- Ca2Mn3CuGe4 (P-4m2): r²SCAN field gradient Vzz (Ca) -0.35 ×10²¹ V/m², field gradient's asymmetry (Ca) 0.62, quadrupole coupling size (Ca) 0.342 MHz, highest NQR line (Ca) 0.070 MHz, field gradient Vzz (Cu) 0.25 ×10²¹ V/m², field gradient's asymmetry (Cu) 0.00
- C10H15Cl2CrO (P-1): r2SCAN+rVV10 field gradient Vzz (Cr) 2.89 ×10²¹ V/m², field gradient's asymmetry (Cr) 0.93, quadrupole coupling size (Cr) 10.5 MHz, highest NQR line (Cr) 5.95 MHz, field gradient Vzz (O) -5.73 ×10²¹ V/m², field gradient's asymmetry (O) 0.20
- MgNi4Al8 (I4/mmm): r²SCAN field gradient Vzz (Mg) 0.19 ×10²¹ V/m², field gradient's asymmetry (Mg) 0.00, quadrupole coupling size (Mg) 0.925 MHz, highest NQR line (Mg) 0.278 MHz, field gradient Vzz (Ni) -3.12 ×10²¹ V/m², field gradient's asymmetry (Ni) 0.14
- AgZnF3 (R-3c): r²SCAN field gradient Vzz (Ag) 4.91 ×10²¹ V/m², field gradient's asymmetry (Ag) 0.00, field gradient Vzz (Zn) 0.69 ×10²¹ V/m², field gradient's asymmetry (Zn) 0.00, quadrupole coupling size (Zn) 2.03 MHz, highest NQR line (Zn) 0.608 MHz
- Sr7NbSi2N9 (P21/m): r²SCAN field gradient Vzz (Nb) 12.0 ×10²¹ V/m², field gradient's asymmetry (Nb) 0.16, quadrupole coupling size (Nb) 92.6 MHz, highest NQR line (Nb) 15.4 MHz
- CoRh2TeO8 (Cmmm): r2SCAN+U field gradient Vzz (Co) 14.7 ×10²¹ V/m², field gradient's asymmetry (Co) 0.76, quadrupole coupling size (Co) 149 MHz, highest NQR line (Co) 29.9 MHz, field gradient Vzz (Rh) 5.60 ×10²¹ V/m², field gradient's asymmetry (Rh) 0.54
- La2PdPt3Ga4 (P-4m2): r²SCAN field gradient Vzz (La) 4.67 ×10²¹ V/m², field gradient's asymmetry (La) 0.60, quadrupole coupling size (La) 23.3 MHz, highest NQR line (La) 4.80 MHz, field gradient Vzz (Pd) 9.39 ×10²¹ V/m², field gradient's asymmetry (Pd) 0.00
- Ti2Nb5 (I4/mmm): r²SCAN field gradient Vzz (Ti) -0.16 ×10²¹ V/m², field gradient's asymmetry (Ti) 0.22, quadrupole coupling size (Ti) 0.982 MHz, highest NQR line (Ti) 0.209 MHz
- NiRhBi6 (C2/m): r2SCAN+rVV10 field gradient Vzz (Ni) -1.02 ×10²¹ V/m², field gradient's asymmetry (Ni) 0.59, quadrupole coupling size (Ni) 3.99 MHz, highest NQR line (Ni) 2.11 MHz, field gradient Vzz (Rh) -1.21 ×10²¹ V/m², field gradient's asymmetry (Rh) 0.53
- CuAg2In2 (C2/c): r²SCAN field gradient Vzz (Cu) 4.12 ×10²¹ V/m², field gradient's asymmetry (Cu) 0.17, quadrupole coupling size (Cu) 21.9 MHz, highest NQR line (Cu) 11.0 MHz, field gradient Vzz (Ag) -4.71 ×10²¹ V/m², field gradient's asymmetry (Ag) 0.97
- BaY2GeN4 (Cmcm): r²SCAN field gradient Vzz (Ge) -12.6 ×10²¹ V/m², field gradient's asymmetry (Ge) 0.14, quadrupole coupling size (Ge) 59.8 MHz, highest NQR line (Ge) 9.95 MHz
- Y2GeAt2 (R-3m): r2SCAN+rVV10 field gradient Vzz (Y) 0.22 ×10²¹ V/m², field gradient's asymmetry (Y) 0.00, field gradient Vzz (Ge) 0.41 ×10²¹ V/m², field gradient's asymmetry (Ge) 0.00, quadrupole coupling size (Ge) 1.93 MHz, highest NQR line (Ge) 0.322 MHz
- C4H3O2N2I (P21): r2SCAN+rVV10 field gradient Vzz (I) 118 ×10²¹ V/m², field gradient's asymmetry (I) 0.10, quadrupole coupling size (I) 1965 MHz, highest NQR line (I) 588 MHz
- cubic antiperovskite Ca3PN: r²SCAN field gradient Vzz (Ca) -11.2 ×10²¹ V/m², field gradient's asymmetry (Ca) 0.00, quadrupole coupling size (Ca) 11.0 MHz, highest NQR line (Ca) 2.37 MHz, field gradient Vzz (P) 0.00 ×10²¹ V/m², field gradient Vzz (N) 0.00 ×10²¹ V/m²
- KBa4As3O (I4/mcm): r2SCAN+rVV10 field gradient Vzz (K) 2.45 ×10²¹ V/m², field gradient's asymmetry (K) 0.00, quadrupole coupling size (K) 3.58 MHz, highest NQR line (K) 1.79 MHz, field gradient Vzz (Ba) 7.61 ×10²¹ V/m², field gradient's asymmetry (Ba) 1
- K2AgYBr6 (P21/c): r2SCAN+rVV10 field gradient Vzz (Y) 0.82 ×10²¹ V/m², field gradient's asymmetry (Y) 0.10